Simulation summary

## am-In2O3, In atom (neighbours O at 2.09, 2.23, 2.24, 2.34 and 2.58 Å; H at 1.83 Å; nearest metal In at 3.19 Å; 1.83 Å from the defect) at an O vacancy holding one H (charge -1; as H on metal; the missing O was bonded to 3 In; nearest metals In at 1.4 Å, In at 1.9 Å, In at 2.3 Å, In at 3.1 Å and In at 3.8 Å)
HSE06 on r2SCAN geometries results
remark: such values missed their lab check, which had only other elements; a learned potential made the glass; metals trap two of the electrons, and in HSE06 such forms are almost never as stable as charge +1; the sign means little, as η is near 1
indium-115 quadrupolar coupling C_Q: 335 MHz
EFG tensor asymmetry: 0.86

## gas-phase electron-impact dissociative ionization PtBr4 + e⁻ → Br⁺ + PtBr3 + 2e⁻
r2SCAN-D4//ωB97X-D3(BJ) results
remark: not checked against measurements; a ground state's spin is unsure
thermodynamic energy threshold E_thr at 0 K: 13.73 eV

## amorphous SiO2 with 4.1 OH/nm², reaction O-[C3H9Si]* + Ta(NMe2)5 → O-Ta(NMe2)4* + [C3H9Si]NMe2 (Ta(NMe2)5 = pentakis(dimethylamido)tantalum) at a full inhibitor layer of (dimethylamino)trimethylsilane (bound by SiMe3(NMe2) + H* → SiC3H9* + C2H7N; 2.8 per nm²), less one molecule per cell,, A = 1.45 nm² per cell
optB88-vdW//r2SCAN+rVV10 results
remark: not checked against measurements; one patch of a glass that a learned potential made; the slab has a lower form
ΔE_rxn (separated reactants → adsorbed products): -0.80 eV
reaction energy including product desorption, relative to the separated reactants: -0.05 eV

## Ga dangling bond (backed by three As) with added H near the interface of HfO2 on GaAs(110), 0.9 Å deep in GaAs from interface 2, the bottom (110) face of GaAs in contact with HfO2
r2SCAN meta-GGA results
remark: one site in one model; a lower structure may be missing; not checked against measurements
defect passivation energy with a reservoir of H2 molecules and a mid-gap Fermi level in GaAs (negative for an exothermic reaction): -0.38 eV

## Ti (0001) surface, no adsorbates, etch step Cl2(g) → 2 Cl (each on 3 Ti) (Cl2 breaking its Cl-Cl bond), surface area of 1.19 nm² per cell
r2SCAN+rVV10 results
remark: r2SCAN+rVV10's magnetism here may be an artefact
zero-point correction to ΔEr, infinitely separated reactants to product: 0.03 eV

## gas-phase dissociative ionization e⁻ + AlH(NHMe) → AlH + NHMe⁺ (rearranged) + 2 e⁻
r2SCAN-D4//ωB97X-D3(BJ) results
remark: not checked against measurements
thermodynamic energy threshold E_thr at 0 K: 9.10 eV

## rock salt Al0.67Sc0.33N with compensating vacancies on 2.08% of the cation sites and compensating vacancies on 2.08% of the N sites, fully relaxed Al31Sc16N47 supercell, one special quasi-random structure
DFT-LDA results
a: 4.187 Å

## association complex formed by WO2Cl2 and AlI3 in the gas phase before they exchange ligands to yield WO2ClI and AlClI2, spin singlet
ωB97X-D3(BJ) results
entropy minus the summed entropies of the isolated reactants, all at 1 bar and 298 K: -173.6 J/(mol K)
length of the additional O-Al bond between the two reactants: 1.79 Å
O-Al Mayer bond order (extra bond between the reactants): 0.80
Hirshfeld charge of the first reactant fragment: -0.05 e

## 4H-SiC (P63mc, no. 186), Zn_i migration, path: the lowest for long-range travel within one plane, charge +2
DFT (PBEsol) results
remark: not checked against measurements
E_mig: 1.27 eV
migration volume (positive if pressure raises the barrier): 1.1 Å³
slope of migration energy vs. tensile biaxial strain in the (001) plane: 91 meV/%
smallest signed change in migration barrier per unit tensile strain over all orientations, uniaxial stress along [100]: 19 meV/%
maximum strain derivative of the migration barrier over orientations, uniaxial stress along [100] (tensile strain positive): 64 meV/%

## gaseous PH(SiH3), name: hydrido(silyl)phosphorus
ωB97M-V without VV10//ωB97X-D3(BJ) results
remark: not checked against measurements
isotropic static electronic polarizability: 8.68 Å³

## the reaction CH3OH* → CH3* + OH* on Mo(110) precovered with 10.7 F per nm², 1.12 nm² cell
harmonic transition-state theory on optB88-vdW//rev-vdW-DF2 results
remark: the same calculation in rev-vdW-DF2 missed its lab check on clean surfaces' barriers; the layer has a lower arrangement that the search missed; counts from the reactant's rearranged layer; the top may be too high, as its layer is in a higher form than the reactant's; any barrier to entering the layer is left out
log10 of the reactive sticking probability at 300 °C, assuming no blocking by the layer: -3.3

## AlN(0001), with NH2 on three in four of the top Al atoms and NH3 on the rest, surface Al atom (bonded to 3 N, and to Cl of the adsorbate; 1.9 Å below the adsorbate-free surface's top heavy atom) beside reacted Si2Cl6 (split into Cl5H2NSi2 (with NH2 from the slab, with no bond to the surface) and Cl (on Al)), coverage 1.00 per nm²
PBEsol ΔSCF on r2SCAN+rVV10 geometries results
remark: its lab check passed, but had no case like this; the slab has an unscreened polarization field; the slab's own field lowers the top's lines by roughly 0.55 eV against the substrate's; other products may be lower
ΔBE(Al 2p3/2) vs. the substrate peak: 0.11 eV

## polar α-In2Se3-type monolayer Ga2Se3 covered with a monolayer of ZrS2, 1×1 on 1×1 supercell, polar layer strained to match, on reversing its polarization from pointing away from ZrS2 to pointing toward it
optB86b-vdW results
remark: not checked against measurements; rough, as the gap is nearly or fully closed
area-normalized energy change: -1.19 meV Å⁻²
change in ΔEV (EV of ZrS2 minus EV of the polar layer): -0.415 eV
shift of the ZrS2 conduction band minimum relative to that of the polar layer: -0.414 eV
Δ[⟨φ⟩(ZrS2 atoms) − ⟨φ⟩(polar-layer atoms)]: 0.441 V

## wurtzite GaN with Ti on 12.5% of the cation sites and compensating vacancies on 4.17% of the cation sites, stress-free, one quasi-random Ga40Ti6N48 cell
r2SCAN+rVV10 results
volume per cation: 22.85 Å³
c/a axial ratio: 1.616
average internal parameter u: 0.3784

## NiCp adsorbed on Al/Ni-terminated NiAl(110)
RPBE//rev-vdW-DF2 results
remark: the same calculation in rev-vdW-DF2 missed its lab check
formation energy with Ni(s), CH4(g) and H2(g) as reference states: 6.16 eV

## gaseous IrOF4⁻, triplet, anion of: tetrafluorooxoiridium
ωB97M-V//ωB97X-D3(BJ) results
remark: the singlet is spin-contaminated, so the true gap is probably about twice this
relative electronic energy of the singlet (triplet = 0): 0.31 eV

## one Br atom on free-standing monolayer h-BN with a divacancy
r2SCAN+rVV10 results
remark: bonds of the sheet break open; only between two bound sites, not for getting free; leaving the opening costs more
zero-point correction to the barrier to pass through the sheet from where it lands: 0.00 eV

## gas-phase dissociative electron attachment e⁻ + SiMeBr3 → SiBr3⁻ + CH3
r2SCAN-D4//ωB97X-D3(BJ) results
remark: not checked against measurements
thermodynamic energy threshold E_thr at 0 K: 0.60 eV

## amorphous In-Ga-Zn oxide (In:Ga:Zn = 10:1:1), In atom (bonded to 5 O; 3.94 Å from the defect) at an O vacancy holding one H (charge -1; as H on metal; the missing O was bonded to 3 In; nearest metals Ga at 1.6 Å, In at 2.1 Å, In at 2.1 Å, In at 2.2 Å and In at 3.9 Å)
LAK on r2SCAN geometries results
remark: such values missed their lab check, which had only other elements; a learned potential made the glass; it may ionize in a larger cell; metals trap two of the electrons, and in HSE06 such forms are almost never as stable as charge +1
indium-115 quadrupolar coupling C_Q: -152 MHz

## amorphous indium-gallium oxide (1:2 In:Ga), O atom (bonded to 2 In and 1 Ga; 2.84 Å from the defect) at an O vacancy (charge +2; the missing O was bonded to 2 In and 1 Ga; nearest metals Ga at 2.1 Å, In at 2.4 Å, In at 2.7 Å, Ga at 3.0 Å and Ga at 3.4 Å)
HSE06 on r2SCAN geometries results
remark: such values missed their lab check; a learned potential made the glass
electric quadrupole coupling constant C_Q of the O-17 nucleus: 5.64 MHz

## isolated neutral N–Cd atom pair, lowest-energy electronic solution found, classical scattering integral over the repulsive part of the pair potential, energy as ECM
scalar-relativistic ωB97M-V results
remark: not checked against measurements
transport cross section at 100 eV: 2.74 Å²
transport cross section at 300 eV: 1.59 Å²
transport cross section at 1000 eV: 0.799 Å²
transport cross section at 3000 eV: 0.357 Å²

## am-Ga2O3, O atom (bonded to 4 Ga; 2.77 Å from the defect) at interstitial H (charge -1; as H on metal; nearest metals Ga at 1.6 Å, Ga at 2.8 Å, Ga at 2.9 Å, Ga at 3.0 Å and Ga at 3.2 Å)
r2SCAN meta-GGA results
remark: such values missed their lab check; a learned potential made the glass; usually not the lowest form at this charge
electric quadrupole coupling constant C_Q of the O-17 nucleus: 3.19 MHz
EFG tensor asymmetry: 0.40

## transformation of surface-bound Ta(NH2)F4 into surface-bound Ta(HF)(NH)F3 on the nitrogen-terminated (10-11) face of epsilon-TaN
rev-vdW-DF2 results
remark: this method puts whole depositions too far uphill
ΔrE for separately adsorbed species: 0.78 eV

## Cu (Fm-3m), Ta-H pair (Ta on Cu's site and interstitial H), 108-site supercell, 1.91 Å apart, sharing 3 host neighbours, H beside 3 Cu
r2SCAN meta-GGA results
V_rel(pair) − ΣV_rel(isolated defects): 1.6 Å³
largest shift in position of any host atom: 0.18 Å
Ta Bader charge: 1.22 e
d_min(Ta-Cu): 2.58 Å
off-center displacement of Ta: 0.03 Å
H Bader charge: -0.36 e